Relaxed structures from a DFT study of Mg on Ga's site next to Mn on Ga's site in GaN (P63mc)

They can include metastable forms and reference structures, such as a clean host or a free molecule. Learned potentials proposed many of the starting structures, and made any amorphous part.

A periodic cell (Ga148MgMnN150, charge +1, net moment 2 μB), relaxed in DD-r2SCAN (18.4% exact exchange):
300
Lattice="15.8551 0 0 -7.9275 13.7309 0 0 0 15.4707" pbc="T T T"
Ga 3.181 1.806 0.008
Ga 6.349 1.83 0.004
Ga 9.505 1.83 0.005
Ga 12.672 1.806 0.008
Ga 4.767 4.579 0.006
Ga 7.927 4.579 0.001
Ga 11.086 4.578 0.006
Ga -3.185 7.334 0.007
Ga -0.001 7.336 0.012
Ga 3.184 7.334 0.007
Ga 6.345 7.325 0.003
Ga 9.508 7.325 0.003
Ga -4.757 10.065 0.002
Ga -1.588 10.073 0.002
Ga 1.586 10.073 0.002
Ga 4.756 10.065 0.002
Ga 7.927 10.072 0.002
Ga -6.331 12.814 0
Ga -3.171 12.813 -0.001
Ga -0.001 12.816 0
Ga 3.17 12.813 -0.001
Ga 6.33 12.814 0
N 3.175 1.829 1.948
N 6.343 1.831 1.947
N 9.511 1.831 1.947
N 12.679 1.829 1.948
N -1.575 4.572 1.916
N 1.573 4.572 1.916
N 4.753 4.576 1.944
N 7.927 4.577 1.944
N 11.1 4.576 1.944
N -3.171 7.321 1.946
N -0.001 7.323 1.945
N 3.169 7.321 1.946
N 6.341 7.322 1.945
N 9.513 7.322 1.945
N -4.756 10.066 1.945
N -1.586 10.068 1.944
N 1.585 10.068 1.944
N 4.754 10.066 1.945
N 7.927 10.068 1.945
N -6.341 12.814 1.946
N -3.171 12.815 1.944
N -0.001 12.815 1.944
N 3.17 12.815 1.944
N 6.34 12.814 1.946
N -0.001 1.84 2.002
Ga 1.572 0.921 2.578
Ga 4.757 0.913 2.581
Ga 7.927 0.914 2.58
Ga 11.097 0.913 2.581
Ga 14.282 0.921 2.578
Ga -0.001 3.641 2.59
Ga 3.169 3.654 2.573
Ga 6.342 3.66 2.58
Ga 9.512 3.66 2.58
Ga 12.685 3.654 2.573
Ga -1.585 6.406 2.576
Ga 1.584 6.406 2.576
Ga 4.757 6.407 2.581
Ga 7.927 6.407 2.58
Ga 11.096 6.407 2.581
Ga -3.172 9.155 2.581
Ga -0.001 9.158 2.581
Ga 3.171 9.155 2.581
Ga 6.342 9.155 2.579
Ga 9.512 9.155 2.579
Ga -4.759 11.901 2.578
Ga -1.587 11.901 2.578
Ga 1.585 11.901 2.578
Ga 4.758 11.901 2.578
Ga 7.927 11.903 2.576
N 1.592 0.912 4.534
N 4.757 0.916 4.526
N 7.927 0.915 4.524
N 11.096 0.916 4.526
N 14.262 0.912 4.534
N -0.001 3.673 4.537
N 3.167 3.663 4.519
N 6.341 3.662 4.524
N 9.513 3.662 4.524
N 12.687 3.663 4.519
N -1.586 6.406 4.519
N 1.585 6.406 4.519
N 4.755 6.407 4.525
N 7.927 6.407 4.524
N 11.098 6.407 4.525
N -3.171 9.153 4.525
N -0.001 9.153 4.525
N 3.17 9.153 4.525
N 6.341 9.153 4.523
N 9.513 9.153 4.523
N -4.756 11.898 4.525
N -1.586 11.899 4.522
N 1.584 11.899 4.522
N 4.755 11.898 4.525
N 7.927 11.9 4.525
Ga -0.001 1.826 5.141
Ga 3.171 1.829 5.155
Ga 6.342 1.83 5.156
Ga 9.511 1.83 5.156
Ga 12.683 1.829 5.155
Ga -1.589 4.579 5.157
Ga 1.587 4.579 5.157
Ga 4.755 4.576 5.154
Ga 7.927 4.577 5.156
Ga 11.098 4.576 5.154
Ga -3.173 7.324 5.155
Ga -0.001 7.323 5.153
Ga 3.171 7.324 5.155
Ga 6.342 7.324 5.155
Ga 9.511 7.324 5.155
Ga -4.758 10.069 5.155
Ga -1.587 10.07 5.156
Ga 1.585 10.07 5.156
Ga 4.757 10.069 5.155
Ga 7.927 10.07 5.154
Ga -6.341 12.814 5.156
Ga -3.172 12.814 5.155
Ga -0.001 12.815 5.155
Ga 3.17 12.814 5.155
Ga 6.34 12.814 5.156
N -0.001 1.829 7.099
N 3.17 1.833 7.108
N 6.342 1.832 7.102
N 9.512 1.832 7.102
N 12.683 1.833 7.108
N -1.59 4.58 7.106
N 1.588 4.58 7.106
N 4.755 4.577 7.103
N 7.927 4.577 7.103
N 11.099 4.577 7.103
N -3.17 7.323 7.103
N -0.001 7.322 7.104
N 3.169 7.323 7.103
N 6.341 7.323 7.101
N 9.513 7.323 7.101
N -4.757 10.069 7.102
N -1.586 10.069 7.102
N 1.585 10.069 7.102
N 4.756 10.069 7.102
N 7.927 10.068 7.1
N -6.342 12.816 7.106
N -3.171 12.815 7.101
N -0.001 12.815 7.101
N 3.17 12.815 7.101
N 6.341 12.816 7.106
Ga 1.584 0.914 7.727
Ga 4.759 0.913 7.73
Ga 7.927 0.915 7.732
Ga 11.095 0.913 7.73
Ga 14.269 0.914 7.727
Ga -0.001 3.659 7.701
Ga 3.174 3.662 7.73
Ga 6.343 3.661 7.732
Ga 9.511 3.661 7.732
Ga 12.68 3.662 7.73
Ga -1.587 6.412 7.73
Ga 1.586 6.412 7.73
Ga 4.758 6.409 7.731
Ga 7.927 6.409 7.733
Ga 11.096 6.409 7.731
Ga -3.172 9.156 7.732
Ga -0.001 9.158 7.73
Ga 3.171 9.156 7.732
Ga 6.342 9.154 7.732
Ga 9.512 9.154 7.732
Ga -4.756 11.899 7.732
Ga -1.586 11.901 7.732
Ga 1.584 11.901 7.732
Ga 4.755 11.899 7.732
Ga 7.927 11.897 7.73
N 1.578 0.923 9.691
N 4.756 0.916 9.676
N 7.927 0.916 9.678
N 11.097 0.916 9.676
N 14.276 0.923 9.691
N -0.001 3.662 9.66
N 3.164 3.666 9.69
N 6.339 3.663 9.68
N 9.515 3.663 9.68
N 12.69 3.666 9.69
N -1.583 6.404 9.691
N 1.582 6.404 9.691
N 4.755 6.408 9.679
N 7.927 6.408 9.679
N 11.099 6.408 9.679
N -3.171 9.152 9.68
N -0.001 9.155 9.678
N 3.17 9.152 9.68
N 6.342 9.154 9.678
N 9.512 9.154 9.678
N -4.758 11.902 9.679
N -1.586 11.901 9.679
N 1.585 11.901 9.679
N 4.756 11.902 9.679
N 7.927 11.899 9.676
Ga -0.001 1.842 10.279
Ga 3.178 1.827 10.305
Ga 6.343 1.83 10.31
Ga 9.511 1.83 10.31
Ga 12.676 1.827 10.305
Ga -1.577 4.574 10.265
Ga 1.576 4.574 10.265
Ga 4.759 4.581 10.309
Ga 7.927 4.579 10.309
Ga 11.095 4.581 10.309
Ga -3.177 7.325 10.308
Ga -0.001 7.334 10.308
Ga 3.176 7.325 10.308
Ga 6.343 7.325 10.311
Ga 9.511 7.325 10.311
Ga -4.759 10.07 10.309
Ga -1.587 10.073 10.31
Ga 1.586 10.073 10.31
Ga 4.758 10.07 10.309
Ga 7.927 10.069 10.311
Ga -6.345 12.811 10.306
Ga -3.171 12.815 10.311
Ga -0.001 12.816 10.312
Ga 3.17 12.815 10.311
Ga 6.344 12.811 10.306
N 3.18 1.833 12.245
N 12.674 1.833 12.245
N -6.353 12.828 12.247
N 6.351 12.828 12.247
N 6.343 1.834 12.254
N 9.511 1.834 12.254
N -0.001 1.951 12.31
N -1.491 4.531 12.285
N 1.489 4.531 12.285
N 4.734 4.578 12.257
N 7.927 4.579 12.256
N 11.12 4.578 12.257
N -3.162 7.306 12.256
N -0.001 7.329 12.256
N 3.161 7.306 12.256
N 6.338 7.321 12.257
N 9.516 7.321 12.257
N -4.758 10.067 12.254
N -1.588 10.068 12.256
N 1.587 10.068 12.256
N 4.757 10.067 12.254
N 7.927 10.072 12.257
N -3.174 12.816 12.256
N -0.001 12.816 12.257
N 3.173 12.816 12.256
Ga 1.643 0.897 12.93
Ga 4.771 0.909 12.897
Ga 7.927 0.916 12.893
Ga 11.083 0.909 12.897
Ga 14.21 0.897 12.93
Ga 3.193 3.628 12.91
Ga 12.661 3.628 12.91
Mn -0.001 3.671 12.881
Ga 6.343 3.66 12.892
Ga 9.511 3.66 12.892
Ga -1.573 6.446 12.91
Ga 1.572 6.446 12.91
Ga 4.759 6.409 12.898
Ga 7.927 6.41 12.893
Ga 11.095 6.409 12.898
Ga -3.172 9.157 12.892
Ga -0.001 9.173 12.895
Ga 3.171 9.157 12.892
Ga 6.343 9.154 12.894
Ga 9.51 9.154 12.894
Ga -4.757 11.899 12.896
Ga -1.587 11.902 12.893
Ga 1.585 11.902 12.893
Ga 4.756 11.899 12.896
Ga 7.927 11.901 12.9
N -0.001 3.768 14.631
N 1.666 0.874 14.813
N 4.778 0.915 14.835
N 7.927 0.915 14.834
N 11.076 0.915 14.835
N 14.188 0.874 14.813
N 3.174 3.657 14.834
N 6.342 3.662 14.833
N 9.511 3.662 14.833
N 12.679 3.657 14.834
N -1.591 6.423 14.835
N 1.589 6.423 14.835
N 4.756 6.407 14.838
N 7.927 6.407 14.835
N 11.097 6.407 14.838
N -3.17 9.151 14.833
N -0.001 9.155 14.835
N 3.168 9.151 14.833
N 6.342 9.151 14.836
N 9.512 9.151 14.836
N -4.748 11.883 14.834
N -1.584 11.898 14.835
N 1.583 11.898 14.835
N 4.746 11.883 14.834
N 7.927 11.9 14.837
Mg -0.001 1.797 15.448
Ga -1.629 4.606 15.458
Ga 1.628 4.606 15.458

A periodic cell (Ga148MgMnN150, net moment 3 μB), relaxed in DD-r2SCAN (18.4% exact exchange):
300
Lattice="15.8551 0 0 -7.9275 13.7309 0 0 0 15.4707" pbc="T T T"
Ga 0.001 1.826 0.001
Ga 3.169 1.831 0.001
Ga 9.515 1.838 0.003
Ga 12.686 1.83 0.003
Ga -1.591 4.567 0.004
Ga 1.587 4.563 0.003
Ga 4.754 4.577 0
Ga 7.925 4.578 0
Ga 11.093 4.571 0.003
Ga -3.193 7.323 0
Ga 3.172 7.322 0.001
Ga 6.341 7.325 0
Ga 4.769 10.075 0.003
Ga 7.926 10.07 0.001
Ga -6.335 12.811 0
Ga -0.012 12.834 0
Ga 3.176 12.825 0.004
Ga 6.346 12.817 0.001
N 0 1.83 1.945
N 3.17 1.832 1.946
N 6.341 1.833 1.944
N 9.514 1.833 1.948
N 12.685 1.83 1.947
N -1.585 4.576 1.947
N 1.584 4.576 1.946
N 4.754 4.579 1.945
N 7.925 4.578 1.945
N 11.097 4.575 1.948
N -3.176 7.319 1.947
N 0 7.331 1.916
N 3.169 7.324 1.942
N 6.339 7.324 1.945
N 9.511 7.323 1.944
N -4.758 10.067 1.945
N 1.579 10.065 1.916
N 4.756 10.071 1.946
N 7.925 10.069 1.946
N -6.341 12.815 1.945
N -3.17 12.817 1.945
N 0.001 12.822 1.947
N 3.172 12.816 1.947
N 6.343 12.816 1.945
N -1.577 10.064 2.001
Ga 1.587 0.913 2.578
Ga 4.757 0.911 2.577
Ga 7.926 0.916 2.579
Ga 11.097 0.916 2.58
Ga 14.27 0.915 2.579
Ga -0.001 3.66 2.58
Ga 3.17 3.661 2.58
Ga 6.34 3.662 2.577
Ga 9.511 3.663 2.58
Ga 12.682 3.662 2.58
Ga -1.589 6.413 2.568
Ga 1.581 6.411 2.57
Ga 4.755 6.408 2.578
Ga 7.926 6.409 2.577
Ga 11.097 6.408 2.579
Ga -3.156 9.161 2.574
Ga -0.014 9.162 2.581
Ga 3.166 9.156 2.57
Ga 6.342 9.154 2.58
Ga 9.517 9.155 2.577
Ga -4.751 11.897 2.574
Ga -1.584 11.883 2.574
Ga 1.579 11.9 2.568
Ga 4.757 11.901 2.58
Ga 7.93 11.9 2.578
N 1.585 0.915 4.523
N 4.755 0.917 4.524
N 7.928 0.917 4.525
N 11.098 0.916 4.524
N 14.27 0.915 4.524
N 0 3.661 4.524
N 3.17 3.662 4.525
N 6.34 3.663 4.523
N 9.511 3.663 4.524
N 12.683 3.661 4.524
N -1.583 6.409 4.518
N 1.583 6.408 4.518
N 4.754 6.409 4.524
N 7.925 6.408 4.523
N 11.097 6.406 4.525
N -3.176 9.15 4.533
N 0.01 9.148 4.533
N 3.17 9.155 4.518
N 6.341 9.154 4.525
N 9.511 9.154 4.524
N -4.756 11.899 4.524
N -1.584 11.906 4.533
N 1.585 11.897 4.518
N 4.757 11.9 4.524
N 7.927 11.9 4.523
Ga -1.585 10.069 5.143
Ga 0.001 1.83 5.156
Ga 3.171 1.83 5.155
Ga 6.341 1.831 5.154
Ga 9.512 1.832 5.155
Ga 12.684 1.83 5.156
Ga -1.586 4.578 5.152
Ga 1.585 4.578 5.154
Ga 4.755 4.578 5.156
Ga 7.925 4.578 5.155
Ga 11.097 4.577 5.155
Ga -3.172 7.324 5.154
Ga 0 7.322 5.158
Ga 3.168 7.325 5.153
Ga 6.341 7.323 5.156
Ga 9.512 7.324 5.154
Ga -4.756 10.068 5.155
Ga 1.586 10.069 5.158
Ga 4.755 10.069 5.154
Ga 7.928 10.069 5.155
Ga -6.34 12.814 5.154
Ga -3.169 12.815 5.155
Ga -0.001 12.816 5.154
Ga 3.169 12.815 5.152
Ga 6.343 12.815 5.156
N 0 1.83 7.101
N 3.171 1.831 7.101
N 6.341 1.833 7.1
N 9.513 1.832 7.1
N 12.685 1.83 7.101
N -1.586 4.576 7.099
N 1.585 4.578 7.102
N 4.755 4.579 7.102
N 7.925 4.578 7.101
N 11.097 4.576 7.1
N -3.171 7.321 7.104
N -0.001 7.32 7.106
N 3.167 7.325 7.103
N 6.339 7.324 7.102
N 9.511 7.323 7.1
N -4.756 10.068 7.105
N -1.582 10.067 7.102
N 1.588 10.071 7.106
N 4.755 10.069 7.102
N 7.927 10.069 7.101
N -6.342 12.815 7.1
N -3.169 12.815 7.105
N 0.002 12.816 7.104
N 3.171 12.816 7.099
N 6.343 12.815 7.101
Ga 1.586 0.914 7.733
Ga 4.757 0.916 7.733
Ga 7.927 0.918 7.731
Ga 11.098 0.917 7.732
Ga 14.27 0.915 7.734
Ga -0.001 3.66 7.732
Ga 3.17 3.661 7.733
Ga 6.341 3.662 7.734
Ga 9.511 3.662 7.733
Ga 12.682 3.661 7.732
Ga -1.588 6.404 7.732
Ga 1.584 6.406 7.737
Ga 4.755 6.409 7.734
Ga 7.926 6.408 7.734
Ga 11.095 6.406 7.731
Ga -3.169 9.153 7.731
Ga 0.002 9.153 7.727
Ga 3.171 9.155 7.737
Ga 6.342 9.155 7.733
Ga 9.513 9.153 7.733
Ga -4.756 11.9 7.732
Ga -1.584 11.898 7.73
Ga 1.587 11.904 7.732
Ga 4.757 11.901 7.732
Ga 7.929 11.9 7.733
N 1.586 0.913 9.679
N 4.758 0.914 9.678
N 7.926 0.92 9.675
N 11.098 0.918 9.677
N 14.27 0.915 9.679
N -0.001 3.659 9.678
N 3.169 3.661 9.679
N 6.339 3.664 9.679
N 9.51 3.663 9.677
N 12.681 3.661 9.677
N -1.588 6.403 9.68
N 1.581 6.408 9.689
N 4.751 6.411 9.681
N 7.924 6.409 9.679
N 11.094 6.406 9.675
N 0.008 9.149 9.686
N -3.162 9.153 9.687
N 3.168 9.158 9.689
N 6.341 9.155 9.679
N 9.515 9.153 9.678
N -4.755 11.899 9.676
N -1.58 11.892 9.687
N 1.588 11.904 9.68
N 4.758 11.902 9.678
N 7.929 11.9 9.679
Ga 0.001 1.828 10.313
Ga 3.172 1.828 10.312
Ga 6.341 1.833 10.313
Ga 9.512 1.834 10.311
Ga 12.684 1.83 10.311
Ga -1.589 4.569 10.313
Ga 1.583 4.572 10.313
Ga 4.754 4.578 10.313
Ga 7.925 4.578 10.313
Ga 11.095 4.576 10.311
Ga -3.177 7.315 10.309
Ga -0.009 7.314 10.307
Ga 3.169 7.324 10.315
Ga 6.34 7.325 10.313
Ga 9.51 7.323 10.313
Ga -4.755 10.07 10.309
Ga -1.575 10.063 10.297
Ga 1.589 10.081 10.307
Ga 4.76 10.074 10.313
Ga 7.93 10.07 10.312
Ga -6.339 12.814 10.313
Ga -3.171 12.814 10.309
Ga 0.004 12.824 10.309
Ga 3.176 12.822 10.313
Ga 6.345 12.816 10.313
N -3.181 7.304 12.246
N -4.744 10.068 12.247
N -3.163 12.805 12.247
N 0.012 12.833 12.246
N 0.003 1.827 12.257
N 3.172 1.828 12.256
N 6.339 1.834 12.257
N 9.515 1.836 12.255
N 12.687 1.829 12.255
N -1.592 4.56 12.256
N 1.58 4.577 12.257
N 4.75 4.581 12.257
N 7.923 4.579 12.257
N 11.095 4.572 12.255
N -0.041 7.311 12.279
N 3.157 7.331 12.261
N 6.335 7.326 12.257
N 9.509 7.324 12.257
N -1.528 10.036 12.294
N 1.575 10.111 12.279
N 4.754 10.074 12.257
N 7.93 10.07 12.256
N -6.335 12.811 12.257
N 3.182 12.829 12.256
N 6.347 12.815 12.257
Ga 1.588 0.911 12.893
Ga 4.758 0.912 12.895
Ga 7.929 0.93 12.896
Ga 11.101 0.925 12.893
Ga 14.271 0.914 12.892
Ga -0.004 3.654 12.894
Ga 3.17 3.658 12.893
Ga 6.338 3.664 12.893
Ga 9.509 3.664 12.893
Ga 12.676 3.654 12.893
Ga -1.62 6.379 12.9
Ga 1.587 6.398 12.901
Ga 4.752 6.41 12.893
Ga 7.923 6.41 12.893
Ga 11.086 6.399 12.896
Ga -3.194 9.116 12.918
Mn 0.017 9.144 12.87
Ga 3.179 9.157 12.901
Ga 6.345 9.156 12.893
Ga 9.517 9.154 12.895
Ga -4.748 11.895 12.897
Ga -1.564 11.939 12.918
Ga 1.593 11.944 12.9
Ga 4.761 11.907 12.894
Ga 7.933 11.9 12.893
N 0.107 9.092 14.679
N 1.585 0.914 14.837
N 4.748 0.931 14.835
N 7.937 0.939 14.836
N 11.1 0.921 14.837
N 14.27 0.915 14.836
N -0.002 3.657 14.838
N 3.17 3.661 14.835
N 6.339 3.666 14.836
N 9.509 3.663 14.836
N 12.68 3.657 14.837
N -1.598 6.395 14.837
N 1.595 6.388 14.835
N 4.754 6.409 14.836
N 7.921 6.408 14.836
N 11.083 6.387 14.836
N -3.244 9.101 14.81
N 3.193 9.155 14.835
N 6.342 9.155 14.835
N 9.495 9.154 14.835
N -4.754 11.898 14.837
N 1.59 11.917 14.837
N 4.759 11.904 14.838
N 7.928 11.901 14.837
N -1.577 11.99 14.81
Ga -0.001 7.287 15.443
Mg -1.594 10.074 15.437
Ga 1.616 10.087 15.443
Ga 6.34 1.833 15.468
Ga 9.51 7.323 15.468
Ga -4.755 10.056 15.466
Ga -3.159 12.82 15.466

A periodic cell (Ga148MgMnN150, charge -1, net moment 4 μB), relaxed in DD-r2SCAN (18.4% exact exchange):
300
Lattice="15.8551 0 0 -7.9275 13.7309 0 0 0 15.4707" pbc="T T T"
Ga 0.001 1.827 0
Ga 3.172 1.828 0.001
Ga 9.516 1.834 0.001
Ga 12.686 1.829 0.002
Ga -1.587 4.574 0.002
Ga 1.592 4.561 0.004
Ga 4.758 4.575 0
Ga 7.928 4.576 -0.001
Ga 11.097 4.573 0.001
Ga 3.175 7.32 -0.001
Ga 6.344 7.323 0
Ga 4.773 10.071 0.004
Ga 7.93 10.069 0.001
Ga 3.172 12.818 0.002
Ga 6.345 12.816 0
N 0.001 1.828 1.946
N 3.171 1.83 1.947
N 6.343 1.831 1.943
N 9.516 1.832 1.947
N 12.686 1.829 1.947
N -1.584 4.572 1.948
N 1.588 4.571 1.95
N 4.757 4.576 1.946
N 7.928 4.576 1.945
N 11.099 4.574 1.947
N -3.172 7.318 1.943
N 0.006 7.317 1.939
N 3.174 7.321 1.947
N 6.343 7.323 1.946
N 9.513 7.321 1.943
N -4.756 10.066 1.94
N 1.593 10.067 1.939
N 4.763 10.07 1.95
N 7.928 10.069 1.947
N -6.341 12.814 1.943
N -3.168 12.816 1.94
N 0.004 12.819 1.943
N 3.175 12.816 1.948
N 6.344 12.815 1.946
N -1.574 10.062 1.999
Ga 1.588 0.912 2.576
Ga 4.759 0.908 2.572
Ga 7.928 0.911 2.573
Ga 11.099 0.915 2.578
Ga 14.271 0.914 2.579
Ga 0.001 3.66 2.579
Ga 3.173 3.658 2.58
Ga 6.343 3.659 2.576
Ga 9.514 3.661 2.578
Ga 12.685 3.661 2.578
Ga -1.585 6.411 2.569
Ga 1.586 6.407 2.576
Ga 4.757 6.407 2.578
Ga 7.93 6.408 2.576
Ga 11.102 6.409 2.573
Ga -3.151 9.16 2.567
Ga -0.007 9.158 2.574
Ga 3.172 9.154 2.576
Ga 6.346 9.153 2.58
Ga 9.521 9.155 2.572
Ga -4.749 11.895 2.566
Ga -1.582 11.879 2.567
Ga 1.582 11.897 2.569
Ga 4.758 11.9 2.579
Ga 7.931 11.899 2.576
N 1.585 0.915 4.522
N 4.756 0.917 4.52
N 7.929 0.918 4.521
N 11.099 0.915 4.524
N 14.27 0.915 4.524
N 0 3.66 4.525
N 3.171 3.661 4.526
N 6.342 3.662 4.522
N 9.512 3.662 4.524
N 12.684 3.661 4.524
N -1.583 6.407 4.52
N 1.587 6.405 4.524
N 4.756 6.408 4.525
N 7.926 6.407 4.522
N 11.097 6.405 4.521
N -3.176 9.149 4.528
N 0.011 9.147 4.531
N 3.174 9.153 4.524
N 6.342 9.153 4.526
N 9.511 9.153 4.52
N -4.757 11.9 4.517
N -1.584 11.907 4.528
N 1.587 11.898 4.52
N 4.758 11.9 4.525
N 7.927 11.9 4.522
Ga -4.755 10.068 5.149
Ga -1.583 10.068 5.14
Ga -3.169 12.814 5.149
Ga 0.001 1.83 5.157
Ga 3.172 1.829 5.154
Ga 6.342 1.83 5.152
Ga 9.512 1.831 5.155
Ga 12.684 1.83 5.157
Ga -1.585 4.579 5.154
Ga 1.586 4.577 5.157
Ga 4.757 4.577 5.157
Ga 7.927 4.577 5.155
Ga 11.098 4.577 5.155
Ga -3.171 7.323 5.151
Ga 0.001 7.324 5.158
Ga 3.17 7.324 5.158
Ga 6.342 7.323 5.157
Ga 9.514 7.323 5.152
Ga 1.585 10.068 5.158
Ga 4.756 10.069 5.157
Ga 7.929 10.069 5.154
Ga -6.339 12.814 5.152
Ga -0.001 12.815 5.151
Ga 3.169 12.814 5.154
Ga 6.343 12.815 5.157
N -0.001 1.831 7.102
N 3.169 1.832 7.099
N 6.341 1.833 7.098
N 9.513 1.832 7.099
N 12.684 1.831 7.101
N -1.586 4.576 7.1
N 1.584 4.579 7.103
N 4.755 4.579 7.102
N 7.926 4.578 7.101
N 11.097 4.576 7.099
N -3.173 7.319 7.097
N -0.001 7.323 7.105
N 3.168 7.325 7.105
N 6.34 7.323 7.102
N 9.51 7.323 7.098
N -4.761 10.07 7.095
N -1.585 10.069 7.095
N 1.585 10.07 7.105
N 4.754 10.069 7.103
N 7.925 10.07 7.099
N -6.344 12.817 7.097
N -3.174 12.818 7.095
N 0.002 12.818 7.097
N 3.171 12.816 7.1
N 6.341 12.816 7.102
Ga 1.585 0.915 7.734
Ga 4.755 0.916 7.731
Ga 7.926 0.916 7.732
Ga 11.097 0.916 7.734
Ga 14.269 0.916 7.736
Ga -0.002 3.662 7.736
Ga 3.169 3.662 7.735
Ga 6.34 3.662 7.735
Ga 9.512 3.662 7.734
Ga 12.683 3.662 7.734
Ga -1.588 6.408 7.735
Ga 1.582 6.41 7.741
Ga 4.753 6.409 7.738
Ga 7.926 6.409 7.735
Ga 11.097 6.408 7.732
Ga -3.173 9.154 7.724
Ga -0.003 9.155 7.742
Ga 3.167 9.156 7.741
Ga 6.34 9.155 7.735
Ga 9.512 9.154 7.731
Ga -4.757 11.9 7.729
Ga -1.586 11.901 7.724
Ga 1.584 11.901 7.735
Ga 4.755 11.901 7.736
Ga 7.927 11.9 7.734
N 1.584 0.916 9.678
N 4.754 0.921 9.673
N 7.926 0.922 9.674
N 11.097 0.918 9.677
N 14.268 0.916 9.68
N -0.003 3.662 9.68
N 3.168 3.664 9.679
N 6.339 3.664 9.679
N 9.51 3.663 9.678
N 12.681 3.661 9.677
N -1.59 6.405 9.676
N 1.58 6.41 9.686
N 4.751 6.41 9.682
N 7.923 6.409 9.679
N 11.092 6.406 9.674
N -3.181 9.15 9.663
N -0.005 9.156 9.693
N 3.166 9.157 9.686
N 6.339 9.155 9.679
N 9.506 9.153 9.673
N -4.76 11.902 9.67
N -1.588 11.91 9.663
N 1.586 11.905 9.676
N 4.755 11.902 9.68
N 7.926 11.901 9.678
Ga -0.001 1.831 10.315
Ga 3.17 1.832 10.313
Ga 6.339 1.832 10.313
Ga 9.511 1.832 10.314
Ga 12.682 1.832 10.314
Ga -1.59 4.577 10.317
Ga 1.583 4.578 10.318
Ga 4.753 4.579 10.315
Ga 7.925 4.578 10.314
Ga 11.096 4.578 10.314
Ga -3.176 7.323 10.309
Ga -0.011 7.32 10.329
Ga 3.164 7.327 10.321
Ga 6.339 7.325 10.315
Ga 9.511 7.324 10.313
Ga -4.761 10.07 10.308
Ga -1.606 10.081 10.311
Ga 1.582 10.08 10.329
Ga 4.754 10.071 10.318
Ga 7.926 10.069 10.313
Ga -6.342 12.815 10.313
Ga -3.174 12.819 10.308
Ga -0.003 12.819 10.309
Ga 3.169 12.819 10.317
Ga 6.341 12.816 10.315
N -3.18 7.311 12.243
N -4.78 10.073 12.242
N -1.644 10.103 12.227
N -3.186 12.834 12.242
N 0.006 12.829 12.243
N -0.001 1.829 12.258
N 3.168 1.833 12.255
N 6.339 1.835 12.256
N 9.513 1.835 12.256
N 12.684 1.83 12.257
N -1.595 4.559 12.259
N 1.588 4.566 12.259
N 4.754 4.579 12.259
N 7.925 4.578 12.258
N 11.094 4.574 12.256
N -0.02 7.259 12.272
N 3.165 7.326 12.264
N 6.339 7.324 12.259
N 9.508 7.323 12.256
N 1.631 10.118 12.272
N 4.767 10.072 12.259
N 7.923 10.071 12.255
N -6.345 12.817 12.256
N 3.182 12.833 12.259
N 6.343 12.817 12.258
Ga 1.586 0.914 12.892
Ga 4.753 0.917 12.894
Ga 7.926 0.918 12.893
Ga 11.099 0.923 12.894
Ga 14.269 0.915 12.892
Ga -0.002 3.66 12.893
Ga 3.171 3.658 12.894
Ga 6.34 3.663 12.893
Ga 9.51 3.663 12.893
Ga 12.678 3.657 12.894
Ga -1.605 6.392 12.898
Ga 1.581 6.398 12.901
Ga 4.752 6.41 12.895
Ga 7.925 6.409 12.893
Ga 11.095 6.408 12.893
Ga -3.189 9.151 12.89
Mn 0.006 9.15 12.897
Ga 3.177 9.163 12.901
Ga 6.345 9.155 12.894
Ga 9.51 9.156 12.894
Ga -4.753 11.898 12.887
Ga -1.593 11.917 12.89
Ga 1.589 11.925 12.898
Ga 4.756 11.903 12.893
Ga 7.929 11.9 12.892
N 1.585 0.914 14.837
N 4.749 0.931 14.836
N 7.939 0.935 14.835
N 11.102 0.919 14.839
N 14.27 0.915 14.837
N 0 3.656 14.839
N 3.175 3.656 14.838
N 6.343 3.663 14.837
N 9.513 3.662 14.837
N 12.683 3.656 14.839
N -1.588 6.396 14.842
N 1.608 6.375 14.842
N 4.762 6.404 14.839
N 7.926 6.406 14.837
N 11.087 6.387 14.835
N -3.244 9.104 14.797
N 0.134 9.076 14.771
N 3.211 9.15 14.842
N 6.349 9.153 14.838
N 9.495 9.152 14.836
N -4.756 11.899 14.832
N 1.594 11.908 14.842
N 4.761 11.902 14.839
N 7.928 11.901 14.837
N -1.579 11.988 14.797
Mg -1.575 10.063 15.422
Ga 6.343 1.828 15.465
Ga -3.182 7.33 15.459
Ga 0.021 7.297 15.458
Ga 9.516 7.323 15.465
Ga -4.748 10.054 15.455
Ga 1.618 10.064 15.458
Ga -6.334 12.81 15.466
Ga -3.153 12.815 15.455
Ga -0.012 12.821 15.459
